Calculated properties

With rev-vdW-DF2, we obtain for the Langmuir–Hinshelwood step Zn(C2H5)2F* + RuOF3* → RuO(C2H5)F3* + Zn(C2H5)F* on Ru(0001) (remark: this method missed its lab check; further bonds break past the saddle) an activation barrier from reactants adsorbed at infinite separation of 0.67 eV. Calculations on the reaction N-H* + RuCp2 → N-Ru(C5H5)* + CpH (RuCp2 = bis(cyclopentadienyl)ruthenium) on (3 NH2 + 1 NH3) per 4 top Al atoms on AlN(0001) (1.00 nm² cell, gas at 10 Pa) with transition-state theory on HSE06-D3(BJ)//r2SCAN+rVV10 (remark: r2SCAN+rVV10 missed its lab check on sticking probabilities; the polar slab has an unscreened field) yield a log₁₀ of the net reaction rate per surface site (s⁻¹) at 150 °C, side reactions ignored of -37.0, a log₁₀ of the net reaction rate per surface site (s⁻¹) at 250 °C, side reactions ignored of -29.8, a log₁₀ of the net reaction rate per surface site (s⁻¹) at 350 °C, side reactions ignored of -24.9 and a log₁₀ of the net reaction rate per surface site (s⁻¹) at 450 °C, side reactions ignored of -21.4. Calculations on free-standing 2H-WSe2 monolayer with an adsorbed I atom with rev-vdW-DF2 (remark: not checked against measurements) yield a binding energy of the free neutral atom to the sheet (positive if bound) of 0.73 eV. Calculations on an O atom (in C2H7OSi; bonded to H and Si, and to Hf of the surface) of the adsorbed product of the step O-SiMe2(NMe2)* + H2O → O-SiMe2(OH)* + HNMe2 (earlier: SiMe2(NMe2)2 binds at O-H and loses NMe2 as HNMe2) on hydroxylated monoclinic HfO2 (-111) facet with 2.3 terminal OH and 2.3 μ-OH groups per nm² (coverage 0.76 per nm²) with r2SCAN ΔSCF on r2SCAN+rVV10 geometries (remark: not checked against measurements; the product may have lower forms) yield an O 1s core-level shift with respect to O bound to 2 H atoms in gaseous H2O of -1.63 eV, an initial-state contribution to the oxygen 1s chemical shift from oxygen with 2 bonded hydrogen neighbours in H2O vapour of 1.29 eV and an O 1s core-level shift minus its initial-state part, relative to O bonded to 2 H in gas-phase H2O of -2.92 eV. With ωB97M-V/SMD//B3LYP-D4, we obtain for the third transition state in the aqueous cleavage of the Si-Si bond of Si(OH)2-Si on an edge of a ten-atom cage cut from silicon and capped with H, as on a (100) face (a cluster model of silicon) by HF2⁻ (3 further explicit waters, etchant at 1 mol/L, associative path; at this point: 3 H transfers) a partial charge on the central Si from IAO population analysis of 1.59 e and a leaving Si atom charge (IAO) of -0.20 e. Calculations on the reaction [C4H10O3Si]H* + Ru(EtCp)2 → [C4H10O3Si]Ru(EtCp)* + EtCpH (Ru(EtCp)2 = bis(ethylcyclopentadienyl)ruthenium) at a full inhibitor layer of butyltrihydroxysilane (bound by Si(nBu)(OH)3 → SiC4H11O3* + H*; 2.8 per nm²), less one molecule per cell, on amorphous SiO2 with a methylated surface, used as a model of SiOCH, having 2.8 Si-CH3 and 1.4 OH per square nanometer (1.45 nm² cell) with rev-vdW-DF2//r2SCAN+rVV10 (remark: not checked against measurements; one patch of a glass that a learned potential made; the slab may have a lower form) yield an energy of the adsorbed products relative to the separated reactants of 0.46 eV. Calculations on the transformation of HF plus GeH2F(GeH3) into GeH2F2 plus GeH4 under aqueous conditions (undissociated molecules at 1 mol/L in pure water, no explicit solvent) with ωB97M-V/SMD//B3LYP-D4 (remark: checked against only a few measurements; the continuum hydrates HF too weakly) yield a G(products) − G(reactants) at 25 °C of -40.3 kJ mol⁻¹ and a reaction energy (electronic, no ZPE or thermal corrections) of -33.7 kJ mol⁻¹. With r2SCAN+rVV10, we obtain for Zr lattice-matched in-plane to an Ti(0001) substrate a biaxial misfit strain relative to the film's own hcp (0001) plane (tensile positive) of -9.5 %. With optB88-vdW//r2SCAN+rVV10, we obtain for the reaction O-H* + Si(nPr)(OMe)3 → O-Si(nPr)(OMe)2* + MeOH (Si(nPr)(OMe)3 = trimethoxy(propyl)silane) on Cu2O(100) surface bearing 5.6 bridging OH groups per nm², representing the native oxide of copper (1.43 nm² cell) (remark: not checked against measurements) an energy of the adsorbed products relative to the separated reactants of -1.40 eV, a reaction energy from the separated reactants to the separated products of -0.78 eV and an energy cost of desorbing the volatile by-product of 0.62 eV. Calculations on an O atom (neighbours Zn at 1.98 Å (which has 4 O), Zn at 2.03 Å (4 O), In at 2.15 Å (5 O), In at 2.28 Å (4 O); 2.82 Å from the defect) at an O vacancy (charge 0; the missing O was bonded to 2 In and 2 Zn; nearest metals In at 2.1 Å, Zn at 2.1 Å, Zn at 2.6 Å, In at 3.2 Å and In at 3.5 Å) in amorphous oxide with a metal composition of In:Ga:Zn = 4:2:3 with r2SCAN (remark: such values missed their lab check; a learned potential made the glass; it may ionize in a larger cell; includes a lasting rearrangement of the glass) yield a ¹⁷O quadrupolar coupling constant C_Q of 2.99 MHz and a quadrupole asymmetry parameter η of 0.70. Calculations on the gas-phase dissociative electron attachment e⁻ + WH2F4 → WH2F3⁻ + F with ωB97M-V//ωB97X-D3(BJ) (remark: not checked against measurements; a ground state's spin is unsure; spin-contaminated) yield an E_th (thermochemical, 0 K) of 2.56 eV. Calculations on ClF3 adsorbed at the a-Al2O3 surface with an F density of 7.2 per nm² (coverage 0.90 per nm², intact) with r2SCAN+rVV10 (remark: partly dissociated, with a bond stretched by over 18%; one small patch, and a learned potential made the glass; the surface is metastable, as it has a lower form; a bond of the surface opens) yield a length of the shortest adsorbate-to-surface F-Al bond of 1.78 angstrom and a largest-magnitude change in Cl-F bond length on adsorption (signed) of 0.374 angstrom. Calculations on wurtzite AlN with 12.5% Sc on the cation sublattice (stress-free, one quasi-random Al42Sc6N48 cell, lowest unconstrained path found for polarization reversal in 48 formula units) with r2SCAN (remark: not checked against measurements) yield a ferroelectric switching barrier of 76.4 meV per formula unit. Calculations on Al(CH3O)Cl adsorbed on the Al-terminated Al3Ta(110) surface with RPBE//rev-vdW-DF2 (remark: the same calculation in rev-vdW-DF2 missed its lab check) yield a ΔE_f (vs. Al(s), CH4(g), H2O(g), HCl(g), H2(g)) of -1.35 eV. With r2SCAN+rVV10, we obtain for bis(cyclopentadienyl)dihydridomolybdenum adsorbed on a full inhibitor layer of acetylacetone (enol) (bound by Hacac → C5H7O2* + ½ H2; 2.7 per nm²) on bare W(110) surface (1.48 nm² cell) a shortest H(molecule)–H(inhibitor) distance of 2.06 angstrom, a height of the precursor Mo atom above the topmost heavy atom of the undisturbed layer of 3.5 angstrom and a net molecular charge in the adsorbed state (Bader partitioning) of 0.00 e. Calculations on Ni on Si's site in TiSi2 in Fddd (with a the shortest axis and c the longest) with r2SCAN (remark: not checked against measurements) yield a ΔE_f relative to the most stable Ni site (Ti-rich limit set by E_f = 0 for a native defect) of 0.00 eV, a ΔE_f relative to the most stable Ni site (Si-rich limit set by E_f = 0 for a native defect) of 3.66 eV and a ΔE_f relative to the most stable Ni site (midpoint chemical potentials) of 0.92 eV.